{"compound": "monoclinic Ir2Co8NiPt", "space_group": "#5", "method": "MACE-MPA-0 (machine-learned potential)", "Voigt–Reuss–Hill shear modulus [GPa]": 112.9, "VRH Young's modulus [GPa]": 289.4, "Γ-point frequency of the computational cell's topmost phonon branch [cm-1]": 226.4, "energy of mixing ΔE_mix (reference states: IrCo4Ni and IrCo4Pt, both in space group C2) [meV/atom]": 3.599, "isotropic Poisson ratio (VRH)": 0.281, "longitudinal sound speed in the polycrystalline material [km/s]": 5.423}
{"compound": "triclinic Ag4Al3GaSe8", "space_group": "#1", "method": "PET-OMAD-S (machine-learned potential)", "Voigt–Reuss–Hill shear modulus [GPa]": 16.61, "VRH Young's modulus [GPa]": 45.44, "Γ-point frequency of the computational cell's topmost phonon branch [cm-1]": 362.3, "energy of mixing ΔE_mix (reference states: AgAlSe2 and AgGaSe2, both in space group Pna21) [meV/atom]": 0.650, "isotropic Poisson ratio (VRH)": 0.368, "longitudinal sound speed in the polycrystalline material [km/s]": 3.905}